Calculated properties

At the PBEsol level, BaPb2Nb2O8 (R3m) shows a me* of 1.16 mₑ.